Computed values

DFT-PBEsol run on amorphous SiO2 with a surface OH density of 4.1 nm⁻², band of the Si-O stretch of OH bonded to Si (mixed with the motion of the slab's own bonds; the lower in wavenumber of 2 such; 2 modes per cell) at the reacting site before the step O-H* + O-HfBr3* → (O)2HfBr2* + HBr (earlier: HfBr4 binds at O-H and loses Br as HBr), slab model with a cell area of 1.5 nm² (remark: not checked against measurements; one small patch, and a learned potential made the glass) finished: infrared intensity I_⊥ (per cell, field perpendicular to the surface plane) = 50 km/mol